DFT results

gaseous ZrCl3(OtBu), name: (tert-butoxo)trichlorozirconium by ωB97M-V//ωB97X-D3(BJ) -> energy change on structural relaxation of the cation after vertical ionization -0.87 eV, E(anion, optimized) − E(anion, neutral geometry) -0.76 eV